First-principles data

Calculations on aluminum antisite on the zirconium site paired with zirconium interstitial in Zr4Al3 (space group P6/mmm) (lowest such form found) with PBEsol + dilute-defect thermodynamics (remark: not checked against measurements) yield an effective (Arrhenius) formation energy at 300 °C (stoichiometric crystal) of 4.16 eV, an effective (Arrhenius) formation energy at 300 °C (0.2 at.% excess Al) of 3.35 eV and an effective (Arrhenius) formation energy at 300 °C (0.2 at.% excess Zr) of 4.97 eV.

Calculations on a V(Si) center in TiSi2 (space group Cmcm) (site of multiplicity 4 and symmetry m2m, lowest such form found) with PBEsol + dilute-defect thermodynamics (remark: the same calculation in r2SCAN missed its lab check on diffusion in compounds) yield an effective (Arrhenius) formation energy at 300 °C (stoichiometric crystal) of 1.04 eV, an effective (Arrhenius) formation energy at 300 °C (0.2 at.% excess Si) of 1.57 eV and an effective (Arrhenius) formation energy at 300 °C (0.2 at.% excess Ti) of 0.29 eV.

Calculations on a Mo(Al) center in Al8Mo3 (space group C2/m) (site of multiplicity 4 and symmetry m, lowest such form found, cell with β = 101°) with r2SCAN + dilute-defect thermodynamics (remark: not checked against measurements; uses lower magnetic states in which it wasn't relaxed) yield an effective (Arrhenius) formation energy at 300 °C (stoichiometric crystal) of 1.88 eV, an effective (Arrhenius) formation energy at 300 °C (0.2 at.% excess Al) of 4.02 eV and an effective (Arrhenius) formation energy at 300 °C (0.2 at.% excess Mo) of -0.01 eV.

Calculations on an Al(W) center in Al5W (space group P6_322) with r2SCAN + dilute-defect thermodynamics (remark: not checked against measurements) yield an effective (Arrhenius) formation energy at 300 °C (stoichiometric crystal) of 1.47 eV, an effective (Arrhenius) formation energy at 300 °C (0.2 at.% excess Al) of 0.00 eV and an effective (Arrhenius) formation energy at 300 °C (0.2 at.% excess W) of 3.27 eV.

Calculations on a Re(i) center in Re2Al (space group I4/mmm) (in an open site, not as a dumbbell, lowest such form found) with RPBE + dilute-defect thermodynamics (remark: not checked against measurements) yield an effective (Arrhenius) formation energy at 300 °C (stoichiometric crystal) of 7.65 eV, an effective (Arrhenius) formation energy at 300 °C (0.2 at.% excess Al) of 8.09 eV and an effective (Arrhenius) formation energy at 300 °C (0.2 at.% excess Re) of 7.21 eV.

Calculations on interstitial Al in RhAl (space group Pm-3m) (Al-Al dumbbell on Al's site, oriented about ⟨01-1⟩) with r2SCAN + dilute-defect thermodynamics (remark: not checked against measurements) yield an effective (Arrhenius) formation energy at 300 °C (stoichiometric crystal) of 7.95 eV, an effective (Arrhenius) formation energy at 300 °C (0.2 at.% excess Al) of 7.10 eV and an effective (Arrhenius) formation energy at 300 °C (0.2 at.% excess Rh) of 8.79 eV.

With r2SCAN + dilute-defect thermodynamics, we obtain for interstitial Al in Al3V (space group I4/mmm) (Al-Al dumbbell on Al's site, oriented about ⟨001⟩, D022 structure) (remark: not checked against measurements; uses lower magnetic states in which it wasn't relaxed) an effective (Arrhenius) formation energy at 300 °C (stoichiometric crystal) of 5.13 eV, an effective (Arrhenius) formation energy at 300 °C (0.2 at.% excess Al) of 4.67 eV and an effective (Arrhenius) formation energy at 300 °C (0.2 at.% excess V) of 5.47 eV.

Calculations on a Si(Ti) center in Ti5Si3 (space group P6_3/mcm) (site of multiplicity 4 and symmetry 3.2) with RPBE + dilute-defect thermodynamics (remark: not checked against measurements) yield an effective (Arrhenius) formation energy at 300 °C (stoichiometric crystal) of 3.27 eV, an effective (Arrhenius) formation energy at 300 °C (0.2 at.% excess Si) of 0.93 eV and an effective (Arrhenius) formation energy at 300 °C (0.2 at.% excess Ti) of 4.74 eV.

Calculations on a V(Os) center in OsSi (space group Pm-3m) with RPBE + dilute-defect thermodynamics (remark: the same calculation in r2SCAN missed its lab check on diffusion in compounds; uses lower magnetic states in which it wasn't relaxed) yield an effective (Arrhenius) formation energy at 300 °C (stoichiometric crystal) of 0.97 eV, an effective (Arrhenius) formation energy at 300 °C (0.2 at.% excess Os) of 1.93 eV and an effective (Arrhenius) formation energy at 300 °C (0.2 at.% excess Si) of 0.00 eV.

Calculations on a Hf(Al) center in Al3Hf (space group I4/mmm) (site of multiplicity 2 and symmetry 4/mmm, D022 structure) with PBEsol + dilute-defect thermodynamics (remark: not checked against measurements) yield an effective (Arrhenius) formation energy at 300 °C (stoichiometric crystal) of 1.07 eV, an effective (Arrhenius) formation energy at 300 °C (0.2 at.% excess Al) of 2.99 eV and an effective (Arrhenius) formation energy at 300 °C (0.2 at.% excess Hf) of 0.00 eV.

Calculations on a V(Al) center in RuAl (space group Pm-3m) with PBEsol + dilute-defect thermodynamics (remark: the same calculation in r2SCAN missed its lab check on diffusion in compounds; uses lower magnetic states in which it wasn't relaxed) yield an effective (Arrhenius) formation energy at 300 °C (stoichiometric crystal) of 3.43 eV, an effective (Arrhenius) formation energy at 300 °C (0.2 at.% excess Al) of 4.00 eV and an effective (Arrhenius) formation energy at 300 °C (0.2 at.% excess Ru) of 2.86 eV.

Calculations on a Si(W) center in W5Si3 (space group I4/mcm) (site of multiplicity 16 and symmetry m..) with r2SCAN + dilute-defect thermodynamics (remark: not checked against measurements) yield an effective (Arrhenius) formation energy at 300 °C (stoichiometric crystal) of 2.40 eV, an effective (Arrhenius) formation energy at 300 °C (0.2 at.% excess Si) of 1.07 eV and an effective (Arrhenius) formation energy at 300 °C (0.2 at.% excess W) of 2.90 eV.

With RPBE + dilute-defect thermodynamics, we obtain for Lu on Al's site paired with interstitial Al in Al2Lu (space group Fd-3m) (lowest such form found) (remark: not checked against measurements) an effective (Arrhenius) formation energy at 300 °C (stoichiometric crystal) of 4.48 eV, an effective (Arrhenius) formation energy at 300 °C (0.2 at.% excess Al) of 5.45 eV and an effective (Arrhenius) formation energy at 300 °C (0.2 at.% excess Lu) of 3.51 eV.

With RPBE + dilute-defect thermodynamics, we obtain for a V(Rh) center in Rh2Si (space group Pnma) (site of multiplicity 4 and symmetry .m., lowest such form found) (remark: the same calculation in r2SCAN missed its lab check on diffusion in compounds) an effective (Arrhenius) formation energy at 300 °C (stoichiometric crystal) of 1.33 eV, an effective (Arrhenius) formation energy at 300 °C (0.2 at.% excess Rh) of 1.78 eV and an effective (Arrhenius) formation energy at 300 °C (0.2 at.% excess Si) of 0.48 eV.

With PBEsol + dilute-defect thermodynamics, we obtain for a V(Al) center in Ni5Al3 (space group Cmmm) (site of multiplicity 2 and symmetry mmm, with the a axis shorter than b) (remark: the same calculation in r2SCAN missed its lab check on diffusion in compounds) an effective (Arrhenius) formation energy at 300 °C (stoichiometric crystal) of 1.57 eV, an effective (Arrhenius) formation energy at 300 °C (0.2 at.% excess Al) of 1.85 eV and an effective (Arrhenius) formation energy at 300 °C (0.2 at.% excess Ni) of 1.30 eV.

With PBEsol + dilute-defect thermodynamics, we obtain for an Al(Cu) center in Cu3Al (space group Pmmn) (site of multiplicity 2 and symmetry mm2, with the a axis shorter than b) (remark: not checked against measurements) an effective (Arrhenius) formation energy at 300 °C (stoichiometric crystal) of 0.41 eV, an effective (Arrhenius) formation energy at 300 °C (0.2 at.% excess Al) of 0.03 eV and an effective (Arrhenius) formation energy at 300 °C (0.2 at.% excess Cu) of 0.79 eV.

Calculations on a Si(Rh) center in RhSi (space group Pnma) with PBEsol + dilute-defect thermodynamics (remark: not checked against measurements) yield an effective (Arrhenius) formation energy at 300 °C (stoichiometric crystal) of 3.00 eV, an effective (Arrhenius) formation energy at 300 °C (0.2 at.% excess Rh) of 6.03 eV and an effective (Arrhenius) formation energy at 300 °C (0.2 at.% excess Si) of 0.00 eV.

Calculations on a Zr(i) center in Al3Zr (space group Pm-3m) (in an open site, not as a dumbbell, lowest such form found) with r2SCAN + dilute-defect thermodynamics (remark: not checked against measurements) yield an effective (Arrhenius) formation energy at 300 °C (stoichiometric crystal) of 3.47 eV, an effective (Arrhenius) formation energy at 300 °C (0.2 at.% excess Al) of 4.14 eV and an effective (Arrhenius) formation energy at 300 °C (0.2 at.% excess Zr) of 2.68 eV.

With r2SCAN + dilute-defect thermodynamics, we obtain for Ru vacancy in Ru2Si (space group Pnma) (site of multiplicity 4 and symmetry .m., lowest such form found) (remark: this method missed its lab check on diffusion in compounds) an effective (Arrhenius) formation energy at 300 °C (stoichiometric crystal) of 1.48 eV, an effective (Arrhenius) formation energy at 300 °C (0.2 at.% excess Ru) of 1.84 eV and an effective (Arrhenius) formation energy at 300 °C (0.2 at.% excess Si) of 1.13 eV.

Calculations on Ni on Al's site in Al3Ni (space group Pnma) (site of multiplicity 4 and symmetry .m.) with r2SCAN + dilute-defect thermodynamics (remark: not checked against measurements) yield an effective (Arrhenius) formation energy at 300 °C (stoichiometric crystal) of 1.50 eV, an effective (Arrhenius) formation energy at 300 °C (0.2 at.% excess Al) of 3.00 eV and an effective (Arrhenius) formation energy at 300 °C (0.2 at.% excess Ni) of 0.39 eV.

With PBEsol + dilute-defect thermodynamics, we obtain for a Mo(Al) center in Al5Mo (space group R-3c) (site of multiplicity 18 and symmetry .2) (remark: not checked against measurements) an effective (Arrhenius) formation energy at 300 °C (stoichiometric crystal) of 2.21 eV, an effective (Arrhenius) formation energy at 300 °C (0.2 at.% excess Al) of 3.11 eV and an effective (Arrhenius) formation energy at 300 °C (0.2 at.% excess Mo) of 0.00 eV.

Calculations on Zr on Al's site paired with interstitial Al in ZrAl (space group Cmcm) (lowest such form found) with PBEsol + dilute-defect thermodynamics (remark: not checked against measurements) yield an effective (Arrhenius) formation energy at 300 °C (stoichiometric crystal) of 3.33 eV, an effective (Arrhenius) formation energy at 300 °C (0.2 at.% excess Al) of 3.90 eV and an effective (Arrhenius) formation energy at 300 °C (0.2 at.% excess Zr) of 2.75 eV.

With r2SCAN + dilute-defect thermodynamics, we obtain for Si on Hf's site in Hf2Si (space group I4/mcm) (remark: not checked against measurements) an effective (Arrhenius) formation energy at 300 °C (stoichiometric crystal) of 2.70 eV, an effective (Arrhenius) formation energy at 300 °C (0.2 at.% excess Hf) of 6.63 eV and an effective (Arrhenius) formation energy at 300 °C (0.2 at.% excess Si) of 0.00 eV.

With r2SCAN + dilute-defect thermodynamics, we obtain for a Ru(i) center in RuSi (space group Pm-3m) (Ru-Ru dumbbell on Ru's site, oriented about ⟨110⟩) (remark: not checked against measurements) an effective (Arrhenius) formation energy at 300 °C (stoichiometric crystal) of 8.30 eV, an effective (Arrhenius) formation energy at 300 °C (0.2 at.% excess Ru) of 7.86 eV and an effective (Arrhenius) formation energy at 300 °C (0.2 at.% excess Si) of 8.75 eV.

With r2SCAN + dilute-defect thermodynamics, we obtain for a V(Al) center in Al3Y (space group P6_3/mmc) (remark: this method missed its lab check on diffusion in compounds) an effective (Arrhenius) formation energy at 300 °C (stoichiometric crystal) of 1.63 eV, an effective (Arrhenius) formation energy at 300 °C (0.2 at.% excess Al) of 2.04 eV and an effective (Arrhenius) formation energy at 300 °C (0.2 at.% excess Y) of 0.88 eV.

Calculations on an Al(i) center in OsAl (space group Pm-3m) (Al-Al dumbbell on Al's site, oriented about ⟨110⟩) with r2SCAN + dilute-defect thermodynamics (remark: not checked against measurements; uses lower magnetic states in which it wasn't relaxed) yield an effective (Arrhenius) formation energy at 300 °C (stoichiometric crystal) of 5.88 eV, an effective (Arrhenius) formation energy at 300 °C (0.2 at.% excess Al) of 5.38 eV and an effective (Arrhenius) formation energy at 300 °C (0.2 at.% excess Os) of 6.39 eV.

With PBEsol + dilute-defect thermodynamics, we obtain for an Al(i) center in Al2Ca (space group Fd-3m) (Al-Al dumbbell on Al's site, lowest such form found) (remark: not checked against measurements) an effective (Arrhenius) formation energy at 300 °C (stoichiometric crystal) of 3.09 eV, an effective (Arrhenius) formation energy at 300 °C (0.2 at.% excess Al) of 2.65 eV and an effective (Arrhenius) formation energy at 300 °C (0.2 at.% excess Ca) of 3.64 eV.

Calculations on a Cu(i) center in CuAl (space group C2/m) (in an open site, not as a dumbbell, lowest such form found, cell with β = 125°) with r2SCAN + dilute-defect thermodynamics (remark: not checked against measurements) yield an effective (Arrhenius) formation energy at 300 °C (stoichiometric crystal) of 0.53 eV, an effective (Arrhenius) formation energy at 300 °C (0.2 at.% excess Al) of 0.79 eV and an effective (Arrhenius) formation energy at 300 °C (0.2 at.% excess Cu) of 0.31 eV.

With PBEsol + dilute-defect thermodynamics, we obtain for a Si(i) center in NiSi (space group Pnma) (in an open site, not as a dumbbell, lowest such form found) (remark: not checked against measurements) an effective (Arrhenius) formation energy at 300 °C (stoichiometric crystal) of 3.62 eV, an effective (Arrhenius) formation energy at 300 °C (0.2 at.% excess Ni) of 4.48 eV and an effective (Arrhenius) formation energy at 300 °C (0.2 at.% excess Si) of 2.40 eV.

With r2SCAN + dilute-defect thermodynamics, we obtain for a Lu(Si) center in LuSi (space group Cmcm) (remark: not checked against measurements) an effective (Arrhenius) formation energy at 300 °C (stoichiometric crystal) of 4.56 eV, an effective (Arrhenius) formation energy at 300 °C (0.2 at.% excess Lu) of 0.34 eV and an effective (Arrhenius) formation energy at 300 °C (0.2 at.% excess Si) of 7.46 eV.

With RPBE + dilute-defect thermodynamics, we obtain for interstitial Pd in Pd2Si (space group P-62m) (in an open site, not as a dumbbell, lowest such form found) (remark: not checked against measurements; the crystal distorts easily, so it may depend on the cell) an effective (Arrhenius) formation energy at 300 °C (stoichiometric crystal) of 0.70 eV, an effective (Arrhenius) formation energy at 300 °C (0.2 at.% excess Pd) of 0.21 eV and an effective (Arrhenius) formation energy at 300 °C (0.2 at.% excess Si) of 0.97 eV.

Calculations on a Ta(Al) center in Al3Ta (space group I4/mmm) (site of multiplicity 2 and symmetry 4/mmm, D022 structure) with RPBE + dilute-defect thermodynamics (remark: not checked against measurements) yield an effective (Arrhenius) formation energy at 300 °C (stoichiometric crystal) of 1.16 eV, an effective (Arrhenius) formation energy at 300 °C (0.2 at.% excess Al) of 2.71 eV and an effective (Arrhenius) formation energy at 300 °C (0.2 at.% excess Ta) of 0.00 eV.